DFT results

[transition-state theory on r2SCAN+rVV10] Si(100)-(2×1), with one Cl on each dimer atom, etch step (*Si)GeCl3 + HCl(g) → *SiH + GeCl4(g) (HCl breaking the last Ge-Si back bond; once the site has reacted with 2 Cl2; Ge in place of the reacting Si atom), 1.18 nm² cell (remark: this method missed its lab check on barriers; includes the strain of a crowded layer): log10 of the pseudo-first-order rate constant in s⁻¹ per free site, from the gas at 1 Torr and 25 °C = 2.6, log10 of the pseudo-first-order rate constant in s⁻¹ per free site, from the gas at 1 Torr and 250 °C = 3.2, log10 of the pseudo-first-order rate constant in s⁻¹ per free site, from the gas at 1 Torr and 600 °C = 3.7, log10 of the rate constant (s⁻¹) from an intermediate at 25 °C = 1.3, log10 of the rate constant (s⁻¹) from an intermediate at 250 °C = 5.4, log10 of the rate constant (s⁻¹) from an intermediate at 600 °C = 7.5
[transition-state theory on HSE06-D3(BJ)//r2SCAN+rVV10] amorphous SiO2 with 4.1 OH per nm², etch step (*O)2SiCl2 + HCl(g) → (*O)SiCl3 + *OH (HCl breaking the Si-O back bond; once the site has reacted with 1 HCl), at the Si that starts bonded to O at 1.60, O at 1.61, Cl at 2.03 and Cl at 2.04 Å, whose 1.61 Å bond breaks, 1.45 nm² cell (remark: r2SCAN+rVV10 missed its lab check on barriers; one patch of a glass that a learned potential made; one site of one small amorphous model; the surface is metastable, as it has a lower form): common logarithm of the rate in s⁻¹ per empty site for crossing the barrier from the gas at 1 Torr and 25 °C = -15.9, common logarithm of the rate in s⁻¹ per empty site for crossing the barrier from the gas at 1 Torr and 250 °C = -8.2, common logarithm of the rate in s⁻¹ per empty site for crossing the barrier from the gas at 1 Torr and 600 °C = -4.0, log10 of the forward rate constant (s⁻¹) at 25 °C, starting from the adsorbed reactant = -13.0, log10 of the forward rate constant (s⁻¹) at 250 °C, starting from the adsorbed reactant = -2.4, log10 of the forward rate constant (s⁻¹) at 600 °C, starting from the adsorbed reactant = 3.2
[transition-state theory on HSE06-D3(BJ)//r2SCAN+rVV10 with a ωB97M-V cluster correction] H-covered Ge(111), reaction PH3(g) + H* → PH2* + H2(g) (exchange with a surface group; the two bonds swap partners) at a surface Ge atom, 1.25 nm² cell (remark: not checked against measurements): lg(r/s⁻¹) per free surface site, gas → TS, 1 Torr, 300 °C = -16.2, lg(r/s⁻¹) per free surface site, gas → TS, 1 Torr, 400 °C = -13.3, lg(r/s⁻¹) per free surface site, gas → TS, 1 Torr, 500 °C = -11.1, base-10 logarithm of the rate constant (s⁻¹) at 300 °C, with the adsorbed state as the initial state = -8.7
[transition-state theory on HSE06-D3(BJ)//r2SCAN+rVV10 with a CCSD(T) cluster correction] (100)-oriented Si₀.₅Ge₀.₅ with every surface dimer passivated as Si–OH and Ge–H, on alternate sides of the dimer row, etch step (*Ge)2(*GeH)Si(OH) + HBr(g) → (*Ge)2(*GeH)SiBr + H2O(g) (HBr replacing OH), cleavage of the 1.66 Å bond of the Si initially coordinated by O at 1.66 Å and Ge at 2.39, 2.39 and 2.46 Å, cell area 1.22 nm² (remark: r2SCAN+rVV10 missed its lab check on barriers; one random arrangement of the alloy): common logarithm of the rate in s⁻¹ per empty site for crossing the barrier from the gas at 1 Torr and 25 °C = -6.3, common logarithm of the rate in s⁻¹ per empty site for crossing the barrier from the gas at 1 Torr and 250 °C = -2.7, common logarithm of the rate in s⁻¹ per empty site for crossing the barrier from the gas at 1 Torr and 600 °C = -0.8, log10 of the forward rate constant (s⁻¹) at 25 °C, starting from the adsorbed reactant = -1.9, log10 of the forward rate constant (s⁻¹) at 250 °C, starting from the adsorbed reactant = 4.2, log10 of the forward rate constant (s⁻¹) at 600 °C, starting from the adsorbed reactant = 7.4
[transition-state theory on RPBE//r2SCAN+rVV10] fluorinated α-Al₂O₃(0001) with 15.3 F/nm², ligand transfer F* + AlCl3 → Cl* + AlFCl2, which hands Cl to a top Al atom (originally bonded to 3 O and 3 F), 1.37 nm^2 surface supercell (remark: r2SCAN+rVV10 missed its lab check on barriers; a surface atom is also pulled from its site; the products lie above the transition state; this method's largest rise lies between other states): log10 of the pseudo-first-order rate constant in s⁻¹ per free site, from the gas at 1 Torr and 150 °C = -21.0, log10 of the pseudo-first-order rate constant in s⁻¹ per free site, from the gas at 1 Torr and 250 °C = -16.7, log10 of the pseudo-first-order rate constant in s⁻¹ per free site, from the gas at 1 Torr and 350 °C = -13.8
[transition-state theory on HSE06-D3(BJ)//r2SCAN+rVV10] H-covered 4H-SiC(000-1) with bilayer steps, apart from the reacting sites, reaction C2H4(g) → C2H4* (addition to dangling bonds; one C atom bonds to each site) at an atom of a step's edge and a top atom bonded to it (bare Si and bare C), periodic surface cell, 2.62 nm² (remark: r2SCAN+rVV10 missed its lab check on barriers): lg(r/s⁻¹) per free surface site, gas → TS, 1 Torr, 1100 °C = 2.9, lg(r/s⁻¹) per free surface site, gas → TS, 1 Torr, 1350 °C = 2.9, lg(r/s⁻¹) per free surface site, gas → TS, 1 Torr, 1600 °C = 2.9, base-10 logarithm of the rate constant (s⁻¹) at 1100 °C, with the adsorbed state as the initial state = 11.0
[transition-state theory on HSE06-D3(BJ)//r2SCAN+rVV10] amorphous Si₂N₂O with 1.7 × 10¹⁴ NH₂/cm², 3.4 × 10¹⁴ OH/cm² and 3.4 × 10¹⁴ NH/cm², etch step (*NH)2(*O)Si(OH) + HF(g) → (*NH)2(*O)SiF + H2O(g) (HF replacing OH), at the Si atom initially bonded to two O (1.62, 1.66 Å) and two N (1.70, 1.73 Å), 1.62 Å bond cleaved, 1.18 nm² surface cell (remark: r2SCAN+rVV10 missed its lab check on barriers; its edge-sharing tetrahedra may be unusually reactive; one patch of a glass that a learned potential made; one site of one small amorphous model; the surface is metastable, as it has a lower form): common logarithm of the rate in s⁻¹ per empty site for crossing the barrier from the gas at 1 Torr and 25 °C = -11.0, common logarithm of the rate in s⁻¹ per empty site for crossing the barrier from the gas at 1 Torr and 250 °C = -5.3, common logarithm of the rate in s⁻¹ per empty site for crossing the barrier from the gas at 1 Torr and 600 °C = -2.2, log10 of the forward rate constant (s⁻¹) at 25 °C, starting from the adsorbed reactant = -10.2, log10 of the forward rate constant (s⁻¹) at 250 °C, starting from the adsorbed reactant = -0.6, log10 of the forward rate constant (s⁻¹) at 600 °C, starting from the adsorbed reactant = 4.5